r2SCAN gives neutral Al_Zr in rhombohedral Zr₂Al₂Si₂C₅ [R3̄m, rhombohedral] (33 atoms per supercell) a mean radial displacement of the defect's first coordination shell (positive outward) of -0.036 Å and a maximum host-atom displacement of 0.068 Å.